Simulation summary

SiSTe (space group P2_1/c), 2D form, 1L / r²SCAN+D3(BJ) / computed VBM–CBM gap: 2.41 eV
Cd2OS (space group Cm), (010) surface, 5.8 Å film / HISS (remark: doubtful: it includes the strain energy of another functional's geometry) / specific surface energy: 0.56 J m⁻²
Ti3MnFe2 (space group P4/mmm) / r2SCAN / density of states within about 0.4 eV of the Fermi energy: 0.457 states/eV per atom / spin polarization near the Fermi level: -49.65 % / maximum atom-resolved spin moment: 1.475 Bohr magnetons
K3CrO8 (space group I-42m) / LDA+U / maximum atom-resolved spin moment: 1.239 Bohr magnetons
Co4Pd3Ni3 (space group P3m1), Zn substituting for Pd (site 3 of 3), 11.1% Zn / GAM (remark: doubtful: differences from other cells or methods may come from unequal k-meshes, smearings or other settings) / total spin moment ms of the cell: 30.14 Bohr magnetons
nickel germanate (space group Fd-3m) / LDA / maximum atom-resolved spin moment: 1.528 Bohr magnetons [observed: ordered moment = 2.2 μB (cubic, for Ni, 4.2 K)]
ilmenite-type ZnTiO3 (space group R-3), Au substituting for Zn, 1 in 8 / HSE06 (remark: doubtful) / computed largest energy gap near the Fermi level: 1.893 eV [observed: undoped ZnTiO3 (R-3): band gap = 3.1 eV]
Hf3NbAl2C2 (space group P3m1), (11-20) surface, 8.0 Å film / r2SCAN / specific surface energy: 2.45 J m⁻²
tin, (110)-oriented film, t ≈ 8 Å, outermost Sn atoms replaced with Si / PBEsol (remark: doubtful) / density of states within about 0.2 eV of the Fermi energy: 0.495 states/eV per atom
CaSn3S4 (space group Cmmm), P dopant on a S site (PS) (next to 2 Ca and 4 Sn), 1 of 16 replaced / SOGGA11 (remark: doubtful: it includes the strain energy of another functional's geometry) / substitutional energy: 1.23 eV
InGa3Al4N6P2 (space group Cm) / PBEsol (remark: doubtful: the gap is so narrow that the bands may be inverted) / direction-averaged hole mass mh (harmonic mean): 0.896 m₀
Rb2LaOsO6(110) (space group Fm-3m), film 12.1 angstroms in thickness / PBEsol / density of states within about 0.2 eV of the Fermi energy: 0.497 states/eV per atom
ZnAlSbTe(11-20) (space group R3m), film 6.5 angstroms in thickness / TM (remark: doubtful: it includes the strain energy of another functional's geometry) / specific surface energy: 0.53 J m⁻²
Fe4CoAl2 (space group R-3m) / PBEsol / computed VBM–CBM gap: 0.00 eV
Sr7Ag3 (space group P6_3mc), Au dopant on an Ag site (AuAg), 1 of 12 replaced / r²SCAN+SOC / density of states within about 0.4 eV of the Fermi energy: 0.830 states/eV per atom
Si5Ge4Sn (space group C2) / PBEsol / isotropic shear modulus μ (Hill approximation): 51.59 GPa / aggregate Young's modulus Y (VRH): 126.4 GPa / Poisson's ratio (Hill): 0.225 / Vickers hardness (empirical model): 7.790 GPa